Simulation summary

rutile VO2 (P42/mnm), (100) surface, 11.3 Å film by r²SCAN -> density of states within about 0.2 eV of the Fermi level 0.618 states/eV per atom
TiPdSi₂ (010) (P2₁/m), film thickness 3.5 Å by PBE -> density of states within about 0.2 eV of the Fermi level 0.741 states/eV per atom